We ran r2SCAN+U+rVV10 on Cl6H4NW (C2/c, monoclinic) and found that its number of 2p electrons per nitrogen atom in filled states is 4.2, its normalized first moment of the occupied N 2p projected density of states about the VBM is -8.32 eV, its number of 1s electrons per hydrogen atom in filled states is 0.4, its normalized first moment of the occupied H 1s projected density of states about the VBM is -8.32 eV, its number of 5d electrons per tungsten atom in filled states is 3.7 and its normalized first moment of the occupied W 5d projected density of states about the VBM is -3.95 eV.
We ran DFT (r2SCAN) on Nb5Sn3Zn (P63/mcm, hexagonal) and found that its optical reflectivity R at 450 nm is 46 %, its optical reflectivity R at 550 nm is 48 %, its optical reflectivity R at 633 nm is 52 % and its optical reflectivity R at 650 nm is 53 %.
We ran r2SCAN+rVV10 on Br6Cu2Sb (C2/m, monoclinic) and found that its shortest Cu–Br bond length is 2.36 Å and its shortest Sb–Br bond length is 2.80 Å.
When CrSnTe8V3 (R3m, rhombohedral) is calculated with r2SCAN+rVV10, the site-projected magnetic moment of Cr is 3.18 μ_B, the site-projected magnetic moment of Sn is 0.03 μ_B and the site-projected magnetic moment of V is 2.00 μ_B.
When AgRhSe2 (P63/mmc, hexagonal) is calculated with DFT (r2SCAN), the mean atomic volume is 22 Å³/atom.
When CaFeTi(PO4)3 (R3c) is calculated with r2SCAN+U, the mean Bader charge on calcium atoms is 1.69 e, the mean Bader charge on iron atoms is 2.09 e, the mean Bader charge on titanium atoms is 2.50 e, the mean Bader charge on phosphorus atoms is 3.91 e and the mean Bader charge on oxygen atoms is -1.50 e.
We ran DFT (r2SCAN) on Ba2InIrO6 (Fm-3m, cubic) and found that its number of 5p electrons per barium atom in filled states is 5.9, its DOS-weighted average of E − E_F over occupied Ba 5p states is -11.92 eV, its number of 5s electrons per indium atom in filled states is 0.5, its DOS-weighted average of E − E_F over occupied In 5s states is -7.59 eV, its number of 5p electrons per indium atom in filled states is 0.7 and its DOS-weighted average of E − E_F over occupied In 5p states is -5.34 eV.
When F6K2Tc (P-3m1, trigonal) is calculated with DFT (r2SCAN), the density of states effective mass for electrons is 22 mₑ, the effective density of states in the conduction band at 300 K is 2.7e+21 per cm³, the energy separation to the next conduction band of the same spin is 0.00 eV, the m_h* is 18 mₑ, the hole DOS mass m_dh is 22 mₑ and the valence-band effective DOS at 300 K is 2.5e+21 per cm³.
When MoO2Te (P-1) is calculated with r2SCAN+U, the Mo-4d N(E_F) per eV per Mo atom is 0.040, the O-2p N(E_F) per eV per O atom is 0.037, the Te-5s N(E_F) per eV per Te atom is 0.010 and the Te-5p N(E_F) per eV per Te atom is 0.62.
We ran DFT (r2SCAN) on Al2Ir2Si (P-3m1, trigonal) and found that its average atomic basin volume of iridium from Bader analysis is 26.8 Å^3, its average atomic basin volume of aluminum from Bader analysis is 5.5 Å^3 and its average atomic basin volume of silicon from Bader analysis is 10.4 Å^3.
When Rb3Ba2UO6 (C2/m) is calculated with hybrid DFT (HSE06), the calculated band gap is 3.2 eV.
When F6LiW (P-1, triclinic) is calculated with r2SCAN+U, the site-projected magnetic moment of W is 0.45 μ_B.
We ran r2SCAN+rVV10 on CeLiNaSe3 (P21/m, monoclinic) and found that its shortest Li–Se bond length is 2.70 Å, its shortest Ce–Se bond length is 2.72 Å and its shortest Na–Se bond length is 2.92 Å.
When Cs3Np3Se8Zr (R-3m, rhombohedral) is calculated with r2SCAN+rVV10, the net magnetic moment μ is 0.8 μB/atom.
When LuNi7O12 (Im-3) is calculated with r2SCAN+U, the spectral position of the reflectivity minimum is 500 nm and the reflectance at the dip minimum is 23 %.
We ran r2SCAN+U+rVV10 on I6PaTi (P-31m, trigonal) and found that its shortest Ti–I bond length is 2.93 Å and its shortest Pa–I bond length is 3.03 Å.
When CuNaS3Th (Cmcm, orthorhombic) is calculated with DFT (r2SCAN), the E_f is -1.6 eV atom⁻¹.
When CuRh6Sc5 (Immm, orthorhombic) is calculated with DFT (r2SCAN), the spectral position of the reflectivity minimum is 430 nm and the reflectance at the dip minimum is 38 %.
We ran DFT (r2SCAN) on Na2Cu2Zr3S8 (C2/m) and found that its calculated band gap is 1.0 eV.
We ran DFT (r2SCAN) on Eu5Pt2 (C2/c, monoclinic) and found that its unscreened plasma frequency is 1.63 eV, its v_F,rms is 2.00 ×10⁵ m/s, its resistivity–mean free path product (ρλ) is 43.5 ×10⁻¹⁶ Ω m², its smallest principal plasma frequency is 1.49 eV, its ħω_p (max) is 1.74 eV and its ρλ product along the best axis is 39.6 ×10⁻¹⁶ Ω m².
We ran DFT (r2SCAN) on PtRhSn2 (P-3m1, trigonal) and found that its DOS at the Fermi level (SOC included) is 0.39 per eV per atom.
We ran DFT (r2SCAN) on Ge3La2PPd4 (P-4m2, tetragonal) and found that its unscreened plasma frequency is 4.06 eV, its v_F,rms is 4.38 ×10⁵ m/s, its resistivity–mean free path product (ρλ) is 14.2 ×10⁻¹⁶ Ω m², its smallest principal plasma frequency is 2.66 eV, its ħω_p (max) is 4.60 eV and its ρλ product along the best axis is 11.2 ×10⁻¹⁶ Ω m².
When AlMn5 (Cmmm, orthorhombic) is calculated with DFT (r2SCAN), the unscreened Drude plasma frequency ħω_p is 3.72 eV, the smallest principal value of unscreened ħω_p is 3.51 eV, the lowest bulk plasmon energy is 16.38 eV, the plasmonic quality factor −ε_1/ε_2 at 633 nm is 0.02, the solar energy absorption of an opaque layer is 43 % and the daylight transmittance of a 10 nm film is 25 %.
We ran DFT (r2SCAN) on CoIrRh6 (P4/mmm, tetragonal) and found that its mean atomic volume is 14 Å³/atom.